Simulation summary

bare Ir(111) surface, Mo atom (in ClMoO2; bonded to 2 O and Cl, and to Ir of the surface) of the adsorbed product of the step MoO2Cl2 → MoO2Cl* + Cl*, surface coverage 0.98 nm⁻² by r²SCAN ΔSCF on r²SCAN+rVV10 geometries (remark: not checked against measurements; the product may have lower forms; less sure for a transition metal in a compound) => Mo 3d5/2 core-level shift relative to Mo bonded to 2 O and 2 Cl in gas-phase MoO2Cl2 after adding the work function of the adsorbate-free surface -4.38 eV, initial-state contribution to the Mo 3d5/2 core-level shift relative to Mo bonded to 2 O and 2 Cl in gas-phase MoO2Cl2, after adding the work function of the adsorbate-free surface -0.56 eV, final-state (screening) part of the Mo 3d5/2 shift (relative to Mo bonded to 2 O and 2 Cl in gaseous MoO2Cl2, after adding the adsorbate-free surface's work function) -3.82 eV